First-principles data

We ran GW (G0W0 from r2SCAN) on N incorporated on the O sublattice (site 5 of 5) in TiZrMgO5 (#36) (dopant: N, 3.33%) (remark: doubtful: the cells may be in different spin or electronic states, so their differences needn't come from the stated change) and found that its calculated widest DOS gap near the Fermi level EF is 2.342 eV and its calculated HOMO-LUMO energy gap ΔEHL is 2.342 eV.